First-principles data

According to HSE06 on r²SCAN geometries, an In atom (bonded to 6 O; 2.82 Å from the defect) at interstitial H (charge -1; as a hydroxyl; nearest metals In at 2.5 Å, In at 2.7 Å, Zn at 2.8 Å, In at 2.8 Å and In at 3.1 Å) in InGaZnO4 (amorphous, low density, 5.24 g/cm³) (remark: such values missed their lab check, which had only other elements; a learned potential made the glass; metals trap two of the electrons, and in HSE06 such forms are almost never as stable as charge +1; includes a lasting rearrangement of the glass) has a quadrupole coupling C_Q of ¹¹⁵In of -230 MHz.
According to r²SCAN, an In atom (bonded to 5 O at 2.02 to 2.25 Å) in amorphous InGaO_x (In/Ga = 3/1) (quenched sample no. 3, free of defects) (remark: such values missed their lab check, which had only other elements; a learned potential made the glass; the sign means little, as η is near 1) has a quadrupole coupling C_Q of ¹¹⁵In of -259 MHz and a field-gradient asymmetry η of 1.
According to LAK on r²SCAN geometries, an In atom (bonded to 6 O at 2.06 to 2.32 Å) in amorphous phase of In-Ga-Zn-O with 3:1:2 cation stoichiometry (quenched sample no. 7, free of defects) (remark: such values missed their lab check, which had only other elements; a learned potential made the glass; the sign means little, as η is near 1) has a quadrupole coupling C_Q of ¹¹⁵In of 214 MHz.
According to LAK on r²SCAN geometries, an In atom (neighbours O at 2.13, 2.19, 2.20 and 2.23 Å; H at 1.76 Å; nearest metal In at 3.26 Å; 1.76 Å from the defect) at an O vacancy holding one H (charge -1; as H on metal; the missing O was bonded to 3 In; nearest metals In at 2.1 Å, In at 2.4 Å, In at 2.5 Å, In at 3.2 Å and In at 3.6 Å) in amorphous In2O3 (a-In2O3) (remark: such values missed their lab check, which had only other elements; a learned potential made the glass; it may ionize in a larger cell; metals trap two of the electrons, and in HSE06 such forms are almost never as stable as charge +1; includes a lasting rearrangement of the glass) has a quadrupole coupling C_Q of ¹¹⁵In of -226 MHz and a field-gradient asymmetry η of 0.67.
At the LAK on r²SCAN geometries level, an In atom (bonded to 5 O; to 6 O without the defect; 2.50 Å from the defect) at an O vacancy (charge +2; the missing O was bonded to 2 In and 1 Zn; nearest metals In at 2.2 Å, In at 2.5 Å, Zn at 2.7 Å, Ga at 3.4 Å and Ga at 3.5 Å) in amorphous In-Ga-Zn oxide (In:Ga:Zn = 1:3:2) (remark: such values missed their lab check, which had only other elements; a learned potential made the glass; includes a lasting rearrangement of the glass) shows a quadrupole coupling C_Q of ¹¹⁵In of -148 MHz.
At the LAK on r²SCAN geometries level, an In atom (bonded to 6 O at 2.16 to 2.26 Å) in amorphous phase of In-Ga-Zn-O with 2:1:1 cation stoichiometry (quenched sample no. 6, free of defects) (remark: such values missed their lab check, which had only other elements; a learned potential made the glass) shows a quadrupole coupling C_Q of ¹¹⁵In of 137 MHz.
According to HSE06 on r²SCAN geometries, an In atom (bonded to 5 O; 3.71 Å from the defect) at interstitial H (charge -1; as a hydroxyl; nearest metals Zn at 2.5 Å, In at 2.6 Å, In at 2.6 Å, Ga at 2.7 Å and Zn at 2.9 Å) in amorphous phase of In-Ga-Zn-O with 5:1:6 cation stoichiometry (remark: such values missed their lab check, which had only other elements; a learned potential made the glass; it may ionize in a larger cell; metals trap two of the electrons, and in HSE06 such forms are almost never as stable as charge +1; the sign means little, as η is near 1) has a quadrupole coupling C_Q of ¹¹⁵In of -168 MHz.
According to r²SCAN, an In atom (bonded to 6 O at 2.10 to 2.31 Å) in amorphous phase of In-Ga-Zn-O with 2:2:1 cation stoichiometry (quenched sample no. 4, free of defects) (remark: such values missed their lab check, which had only other elements; a learned potential made the glass) has a quadrupole coupling C_Q of ¹¹⁵In of 148 MHz and a field-gradient asymmetry η of 0.81.
According to LAK on r²SCAN geometries, an In atom (bonded to 6 O; 3.72 Å from the defect) at interstitial H (charge -1; as H on metal; nearest metals In at 1.9 Å, In at 1.9 Å, Zn at 2.8 Å, Zn at 2.9 Å and In at 3.1 Å) in amorphous InZnO_x (In/Zn = 5/1) (remark: such values missed their lab check, which had only other elements; a learned potential made the glass; usually not the lowest form at this charge; includes a lasting rearrangement of the glass) has a quadrupole coupling C_Q of ¹¹⁵In of 193 MHz.
At the HSE06 on r²SCAN geometries level, an In atom (bonded to 6 O; 2.42 Å from the defect) at an O vacancy holding one H (charge -1; as H on metal; the missing O was bonded to 1 In and 2 Ga; nearest metals Zn at 1.7 Å, In at 1.8 Å, In at 2.3 Å, In at 2.4 Å and Ga at 3.5 Å) in amorphous In-Ga-Zn oxide (In:Ga:Zn = 4:1:1) (remark: such values missed their lab check, which had only other elements; a learned potential made the glass; metals trap two of the electrons, and in HSE06 such forms are almost never as stable as charge +1) shows a quadrupole coupling C_Q of ¹¹⁵In of 129 MHz.
At the LAK on r²SCAN geometries level, an In atom (bonded to 6 O at 2.08 to 2.40 Å) in amorphous phase of In-Ga-Zn-O with 2:3:1 cation stoichiometry (quenched sample no. 1, free of defects) (remark: such values missed their lab check, which had only other elements; a learned potential made the glass) shows a quadrupole coupling C_Q of ¹¹⁵In of 329 MHz.
At the LAK on r²SCAN geometries level, an In atom (bonded to 6 O; 3.73 Å from the defect) at an O vacancy (charge 0; the missing O was bonded to 4 In; nearest metals In at 1.8 Å, In at 2.2 Å, In at 2.3 Å, In at 2.5 Å and In at 3.7 Å) in amorphous phase of In-Ga-Zn-O with 5:1:3 cation stoichiometry (remark: such values missed their lab check, which had only other elements; a learned potential made the glass; the sign means little, as η is near 1) shows a quadrupole coupling C_Q of ¹¹⁵In of -70 MHz.
At the LAK on r²SCAN geometries level, an In atom (bonded to 5 O at 2.09 to 2.19 Å) in amorphous phase of In-Ga-Zn-O with 1:1:4 cation stoichiometry (quenched sample no. 3, free of defects) (remark: such values missed their lab check, which had only other elements; a learned potential made the glass) shows a quadrupole coupling C_Q of ¹¹⁵In of -128 MHz.
At the r²SCAN level, an In atom (bonded to 6 O; 3.23 Å from the defect) at an O vacancy (charge 0; the missing O was bonded to 1 In and 2 Ga; nearest metals Ga at 1.6 Å, In at 1.6 Å, Ga at 2.7 Å, Ga at 3.0 Å and In at 3.2 Å) in amorphous InGaO_x (In/Ga = 1/1) (remark: such values missed their lab check, which had only other elements; a learned potential made the glass; the sign means little, as η is near 1) shows a quadrupole coupling C_Q of ¹¹⁵In of 185 MHz and a field-gradient asymmetry η of 0.94.
At the r²SCAN level, an In atom (bonded to 6 O; to 5 O without the defect; 3.97 Å from the defect) at an O vacancy (charge +2; the missing O was bonded to 2 In and 2 Zn; nearest metals Zn at 2.2 Å, In at 2.4 Å, In at 2.5 Å, Zn at 2.7 Å and Ga at 3.4 Å) in amorphous phase of In-Ga-Zn-O with 3:1:1 cation stoichiometry (remark: such values missed their lab check, which had only other elements; a learned potential made the glass) shows a quadrupole coupling C_Q of ¹¹⁵In of -254 MHz and a field-gradient asymmetry η of 0.36.
At the HSE06 on r²SCAN geometries level, an In atom (bonded to 4 O; to 5 O without the defect; 2.70 Å from the defect) at an O vacancy (charge 0; the missing O was bonded to 3 In and 1 Zn; nearest metals In at 1.7 Å, In at 2.1 Å, Zn at 2.4 Å, In at 2.7 Å and Zn at 3.1 Å) in amorphous phase of In-Ga-Zn-O with 4:2:3 cation stoichiometry (remark: such values missed their lab check, which had only other elements; a learned potential made the glass; it may ionize in a larger cell; the sign means little, as η is near 1) shows a quadrupole coupling C_Q of ¹¹⁵In of -85 MHz.